Calculated properties

DFT-r2SCAN run on Ag6CuS4 in C2, no. 5 finished: Bader partial charge averaged over Ag sites = 0.40 e, Bader partial charge averaged over Cu sites = 0.53 e, Bader partial charge averaged over S sites = -0.73 e
DFT-r2SCAN run on Ti3Fe4Ge4 in Immm, no. 71 finished: Bader partial charge averaged over Ti sites = 1.37 e, Bader partial charge averaged over Fe sites = -0.03 e, Bader partial charge averaged over Ge sites = -1.00 e
r²SCAN+rVV10 run on TeF4 in P212121 finished: Bader partial charge averaged over Te sites = 2.78 e, Bader partial charge averaged over F sites = -0.70 e
DFT-r2SCAN run on U2Co3BeSi4 in P-4m2, no. 115 finished: Bader partial charge averaged over U sites = 1.55 e, Bader partial charge averaged over Co sites = -0.89 e, Bader partial charge averaged over Be sites = 1.39 e, Bader partial charge averaged over Si sites = -0.46 e
r²SCAN+rVV10 run on C2H4LiN5O6 in C2/c finished: Bader partial charge averaged over Li sites = 0.92 e, Bader partial charge averaged over C sites = 1.44 e, Bader partial charge averaged over O sites = -0.73 e, Bader partial charge averaged over N sites = -0.38 e, Bader partial charge averaged over H sites = 0.62 e
DFT-r2SCAN run on Sr4Ce3PuN8 in R-3m, no. 166 finished: Bader partial charge averaged over Sr sites = 1.43 e, Bader partial charge averaged over Ce sites = 1.98 e, Bader partial charge averaged over Pu sites = 2.03 e, Bader partial charge averaged over N sites = -1.71 e
DFT-r2SCAN run on MgRhCuIn in F-43m finished: Bader partial charge averaged over Mg sites = 1.60 e, Bader partial charge averaged over Rh sites = -1.39 e, Bader partial charge averaged over Cu sites = -0.44 e, Bader partial charge averaged over In sites = 0.23 e
DFT-r2SCAN run on low-temperature Ni3Sn2 finished: Bader partial charge averaged over Ni sites = -0.29 e, Bader partial charge averaged over Sn sites = 0.44 e